At the r2SCAN+rVV10 level, the (10-1) surface of Cs2SrCdI6 [P21/c] shows a γ_surf of 0.2 J/m2.
At the r2SCAN+rVV10 level, Al2SnAs2 [Pmn2_1, orthorhombic] shows a formation energy from the elements of -0.4 eV per atom.
At the r²SCAN level, LiGd4H3Br8 [Pm, monoclinic] shows a density of 5.64 g/cc, a decomposition energy (negative if stable) of 38 meV per atom and a cohesive energy per atom of 3.88 eV per atom.
At the r2SCAN+U level, WO2 [P42/mnm] shows a maximum local moment m_max of 1.01 μ_B, a magnetization of 0.67 T, an absolute DOS spin polarization at EF of 100 % and an energy change from FM to the most stable non-FM ordering of 19 meV per magnetic atom.
According to r2SCAN+U, FeMoO3 [R-3, rhombohedral] has an energy lowering from the trial's own spin structure to the most stable one found, whether collinear or non-collinear of 0.0 meV per magnetic atom, a non-collinear energy gain ΔE at fixed cell and atomic positions of 0.0 meV per magnetic atom, a noncollinear (NCL) energy gain ΔE vs. the lowest collinear (CL) state of 0.0 meV per magnetic atom, an energy gain of noncoplanar order over the lowest coplanar or collinear state of 0.0 meV per magnetic atom, a ΔE = E(FM) − E(lowest order, noncollinear included) of 289 meV per magnetic atom and a net magnetization after relaxing the spin orientations of 0.00 T.
At the r²SCAN level, Mo2CoNiPt3 [Cm, monoclinic] shows a density of 15.11 g/cc, a decomposition energy (negative if stable) of 101 meV per atom, a cohesive energy per atom of 5.56 eV per atom and a density of states at the Fermi level of 0.71 per eV per atom.
According to r²SCAN, KTiCd5 [P4/nmm, tetragonal] (remark: the magnetic order is undecided) has a maximum local moment m_max of 1.06 μ_B, a magnetization of 0.08 T, an absolute DOS spin polarization at EF of 3 % and an energy change from FM to the most stable non-FM ordering of 0.0 meV per magnetic atom.
At the r²SCAN level, Pd2InF7 [C222_1, orthorhombic] shows an energy change from FM to the most stable non-FM ordering of -77 meV per magnetic atom.
According to r²SCAN, BaCuNbS4 [I-4, tetragonal] has a volume per atom of 24 Å³/atom.
According to r²SCAN, Cs4NaPbNS3 [P2_1/c, monoclinic] has a net spin moment of 0.0 μB per atom.
According to r²SCAN, Pt3HgCd2 [Cmmm, orthorhombic] has a formation energy from the elements of -0.3 eV per atom.
According to r2SCAN+U, MgW3O8 [C2/m, monoclinic] has a net spin moment of 0.3 μB per atom.